Computed values

a dielectric-dependent hybrid + SOC run on β-In0.25Ga1.75O3/β-Al0.75Ga1.25O3 on β-Ga2O3(−201) finished: electron barrier from the first layer into the second = 0.618 eV, computed first layer's gap = 4.87 eV, computed second layer's gap = 5.73 eV